Calculated properties

Within LDA, trigonal Cs3BiAs2F18 (P-3, No. 147) is found to have a CBM effective mass of 2.17 m_0.

Sc2Ge2Se2S3 (P3m1) was studied in LDA, where its CBM effective mass equals 0.34 m_0.

Within revPBE+D3(BJ), monoclinic Al3As2PO12 (C2, No. 5) is found to have a CBM effective mass of 0.73 m_0.

Na2Se3 (Cmc21) was studied in r2SCAN (remark: doubtful), where its CBM effective mass equals 0.41 m_0.

monoclinic LiAgTaNbO6 (C2, No. 5) was studied in PBE, where its CBM effective mass equals 1.20 m_0.

Within LDA, a 2D sheet of orthorhombic WMoTe4 (Pmma, No. 51) (1 layer) is found to have a CBM effective mass of 0.45 m_0.

Within rev-vdW-DF2, a 2D sheet of monoclinic germanium monophosphide (2 layers) is found to have a CBM effective mass of 0.32 m_0.

orthorhombic NaLiAg2Cl4 (Pmm2, No. 25) was studied in PBE, where its CBM effective mass equals 0.39 m_0.

Within PBEsol, monoclinic Sb2Y3Al3N8 (Pm, No. 6) (remark: doubtful) is found to have a CBM effective mass of 0.70 m_0.

Within PBE, orthorhombic MgCdAl2In2S8 (Imm2, No. 44) is found to have a CBM effective mass of 0.55 m_0.

GeSi2N4 (P21/m) was studied in r2SCAN, where its CBM effective mass equals 0.41 m_0.

Within PBEsol, Zr3Si3N8 (R-3m) is found to have a CBM effective mass of 0.50 m_0.

Within PBE, orthorhombic Sc6Al3GaN10 (Amm2, No. 38) is found to have a CBM effective mass of 0.23 m_0.

A sheet of 3R-MoSe2 (R3m) (1 layer) was studied in rVV10, where its CBM effective mass equals 0.56 m_0.

3R-tungsten(IV) sulfide (R3m, No. 160) was studied in rev-vdW-DF2 (remark: doubtful), where its CBM effective mass equals 0.56 m_0.

melilite-type La2Si3N4O3 was studied in PBEsol, where its CBM effective mass equals 0.91 m_0.

Within optB88-vdW, orthorhombic SrCaZnN2 (Cmcm, No. 63) is found to have a CBM effective mass of 0.34 m_0.

Within PBEsol+D3, tetragonal MgZn4S5 (I-4, No. 82) is found to have a CBM effective mass of 0.18 m_0.

tetragonal Li2AlInSe4 (I-4, No. 82) was studied in PBE, where its CBM effective mass equals 0.26 m_0.

A 2D sheet of rhombohedral dibismuth tritelluride (R-3m, No. 166) (1 layer) was studied in LDA, where its CBM effective mass equals 0.09 m_0.

Within r²SCAN+D3(BJ), a sheet of BiSbSe2Te (R3m) (2 layers) is found to have a CBM effective mass of 0.11 m_0.

Within PBE+SOC, tetragonal Al4SbAs2P (P-42m, No. 111) is found to have a CBM effective mass of 0.19 m_0.

A sheet of SrH4O3 (Pmc21) (2 layers) was studied in PBE+D3(BJ), where its CBM effective mass equals 0.52 m_0.

rhombohedral Y2ScInN4 (R-3m, No. 166) was studied in PBEsol, where its CBM effective mass equals 0.38 m_0.